Al substituting for Ni at the Σ5 (310)[001] symmetric tilt grain boundary in fluorite NiSi2, one solute atom per 0.92 nm²
functional: PBEsol
remark: not checked against measurements
energy change on moving the solute from a substitutional site in bulk NiSi2 to the most stable segregation site: -2.05 eV